We ran PBEsol on AgCs2Br in P4/mmm and found that its atomic volume is 39.6 Å³/atom.
We ran PET-OMat-S (machine-learned potential) on V2Ta4N3 in C2/m and found that its atomic volume is 12.6 Å³/atom.
We ran PET-MAD-S 1.6 (machine-learned potential) on InSc2N3 in Immm (under biaxial strain of -1.6% in the (010) plane) and found that its atomic volume is 11.5 Å³/atom.
We ran PBEsol on ordered Mg0.5Cd0.25Hg0.25Se in Pm (under biaxial strain of +1.5% in the (100) plane) and found that its atomic volume is 28.6 Å³/atom.
We ran r2SCAN+SOC on W4SiGe7 in Imm2 and found that its atomic volume is 14.9 Å³/atom.
When In3GaAs3P in R3m is calculated with PBEsol, the atomic volume is 26.1 Å³/atom.
When Al5MoNbTi in P4/mmm is calculated with PBEsol, the atomic volume is 15.6 Å³/atom.
When Co2CaO6 in P-31m is calculated with HSE06, the atomic volume is 11.2 Å³/atom.